Computed values

ordered Hf$_{0.5}$Zr$_{0.5}$O$_2$ (Pc), Ta at the Hf position ($\mathrm{Ta_{Hf}}$), polar orthorhombic phase, Hf and Zr in alternate (001) planes, charge 0, spin 1/2, about C1 symmetry, nucleus: Hf with 7 O at 2.03 to 2.27 Å, 3.77 Å from the atom with the most spin; DFT-HSE06; Voronoi spin population of the atom: 0.005 electrons; integrated d spin density inside the atomic PAW sphere: 0.004 electrons
cubic Y$_2$O$_3$, Zn at the Y position ($\mathrm{Zn_{Y}}$), charge +2, spin 3/2, on the Y site with 6 O at a mean 2.28 Å, about C3 symmetry, nucleus: Y with 6 O at 2.21 to 2.36 Å, 2.31 Å from the atom with the most spin, mean of 3 alike; r2SCAN on HSE06 geometries (remark: a lower, rearranged state exists; the ground state is unsure); Voronoi spin population of the atom: -0.009 electrons